Formula  Space group  System  Method  Remark  Result
a-InGaZnO (In:Ga:Zn = 1:1:2)  -  Zn atom (bonded to 3 O; to 4 O without the defect; 2.27 Å from the defect) at an O vacancy (charge 0; the missing O was bonded to 2 In, 1 Ga and 1 Zn; nearest metals Ga at 1.6 Å, In at 1.9 Å, Zn at 2.3 Å, In at 2.7 Å and Ga at 3.0 Å)  LAK on r2SCAN geometries  such values missed their lab check; a learned potential made the glass; includes a lasting rearrangement of the glass  ⁶⁷Zn NQCC (C_Q) 39.5 MHz
gaseous PtMe3(NH2)  -  name: amidotrimethylplatinum  binary-encounter-Bethe (BEB) theory on Hartree-Fock orbitals with an ωB97M-V threshold  not checked against measurements  Maxwellian EII rate coefficient at kT_e = 2 eV 5.3e-16 m³/s; Maxwellian EII rate coefficient at kT_e = 3 eV 3.8e-15 m³/s; Maxwellian EII rate coefficient at kT_e = 5 eV 2.4e-14 m³/s; Maxwellian EII rate coefficient at kT_e = 10 eV 1.2e-13 m³/s
H interstitial near the Al$_2$O$_3$/Al$_{0.25}$Ga$_{0.75}$N(0001) interface  -  2.4 Å into the Al0.25Ga0.75N from interface 2, the N face, (000-1), of Al0.25Ga0.75N against Al2O3, bonded to 1 N at charge +1, bonded to 2 Al + 1 Ga at charge -1  HISS  one site in one model; one charge is only metastable; the same calculation in HSE06 missed its lab check  +1/0 CTL relative to the Al$_{0.25}$Ga$_{0.75}$N VBM 5.27 eV
I/InP(110) with 1.4 I atoms nm⁻² adsorbed on the originally clean surface  -  A = 1.47 nm² per surface cell  HSE06//r2SCAN+rVV10  r2SCAN+rVV10 missed its lab check on level shifts  vacuum-referenced VBM of the slab's upper half -5.95 eV; E$_{CBM}$ − E$_{vac}$ for the slab's top half -4.11 eV
amorphous SiO2 with 4.1 OH per nm²  -  Cl atom (in Cl2Mo; bonded to Mo; Cl-Mo 2.24 Å) of the adsorbed product of the step O-H* + (O)2MoCl3* → (O)3MoCl2* + HCl (earlier: MoCl5 binds at O-H and loses Cl as HCl, then the grafted group loses Cl as HCl to another O-H), coverage 0.69 per nm²  r2SCAN ΔSCF on r2SCAN+rVV10 geometries  its lab check passed, but had no case like this; one small patch, and a learned potential made the glass; the surface is metastable, as it has a lower form; the product may have lower forms  Cl 2p3/2 binding energy (referenced to the vacuum level of the adsorbate-free surface, calibrated to one measured line) 205.41 eV
metal-ferroelectric-metal stack of (111)-oriented Pca2_1 Hf$_{0.5}$Zr$_{0.5}$O$_2$ and Pt(111) electrodes at zero bias  -  6 cation planes thick, ordered alloy, fcc Pt strained to fit the film, abrupt single-domain model, polarization counted from cubic fluorite, with 1/2 N added for each outermost cation at its top interface, polarized toward the top interface, at the interface that the polarization points toward  r2SCAN+rVV10  not checked against measurements; an electrode reconstructed  surface density of contacts between the film's N and the electrode's Pt 4.4 per nm²; shortest N(film)–Pt(electrode) distance 1.99 Å; average N(film)–Pt(electrode) contact distance 1.99 Å; surface density of contacts between the film's O and the electrode's Pt 2.2 per nm²; shortest O(film)–Pt(electrode) distance 2.38 Å; average O(film)–Pt(electrode) contact distance 2.38 Å
Ga2O3  R-3c  corundum-type structure, in tension along [10-10], other stresses relaxed  DFT (r2SCAN)  -  effective elastic modulus of the slowest sound wave at tensile strain ε = 8.8% 14.7 GPa
a shorted capacitor of wurtzite ZnO (0001) between V-ended VN(111) electrodes  -  8 cation planes thick, rock-salt VN strained to fit the film, single domain  PBEsol on r2SCAN+rVV10 geometries  the same calculation in r2SCAN+rVV10 missed its lab check; an electrode reconstructed; an interface reacted; carriers spilled into the film in r2SCAN+rVV10, so barriers and fields reflect a pinned band edge, not the interface; includes any change in the interface's bonding  Φ$_n$(P away from electrode) − Φ$_n$(P toward electrode) -0.95 eV
bare Ti(0001) surface  -  ordered monolayer of the carboxylic acid C11H5F17O2 (R-COOH → RCOO* + ½ H2, R = 1H,1H,2H,2H-perfluorodecyl), molecular coverage 3.37 nm⁻², 1 per periodic cell  rev-vdW-DF2  this kind of calculation missed its lab check; r2SCAN+rVV10's magnetism here may be an artefact; a carboxylate has bent over, and binds through its carbon too; without spin, though the layer may be magnetic  adlayer thickness from the outermost atom of the uncoated surface to that of the adsorbates, disregarding hydrogen 13.7 Å
intermetallic Ni$_2$Al$_3$  P$\bar{3}$m1  Cl$_{i}$, HCl and H$_2$ partial pressures of 1 bar each, compound formation neglected  DFT (r2SCAN)  not checked against measurements; the lowest interstitial has a host atom off its site, which may take a high barrier to reach; in the undisturbed crystal it would dissolve less, bind to vacancies much more strongly and perhaps move faster  log10 of the chlorine solubility (atoms per host atom) at 100 °C -44.5; log10 of the chlorine solubility (atoms per host atom) at 400 °C -26.6; log10 of the chlorine solubility (atoms per host atom) at 800 °C -18.2
O-covered Rh(111) at a coverage of 8.0 O atoms/nm², starting from the clean surface  -  reaction 1/2 O2(g) → O(surface), A = 0.75 nm² per surface cell  rev-vdW-DF2//r2SCAN+rVV10  r2SCAN+rVV10 missed its lab check; r2SCAN+rVV10's magnetism here may be an artefact  average ΔE of reaction over the coverage range from zero to the present coverage -1.89 eV; mean differential reaction energy over the coverage step from 5.4 per nm² to this coverage -1.53 eV
antipolar orthorhombic (Pbca) HfO2 with Al on 6.25% of the cation sites and Ta on 6.25% of the cation sites  -  clamped to the polar phase's (001) plane at -2% biaxial strain, in its own lowest orientation, one quasi-random Hf28Al2Ta2O64 cell  DFT (r2SCAN)  not checked against measurements  shortest cell edge in the pseudocubic setting 4.891 Å; middle pseudocubic lattice parameter 5.151 Å; longest pseudocubic lattice parameter 5.200 Å